DFT results

Q: What does r2SCAN give for Pb3S2Se (C2/c, No. 15) (remark: without LO-TO splitting)?
A: The maximum zone-center phonon frequency (no LO-TO splitting) is 210 cm^-1.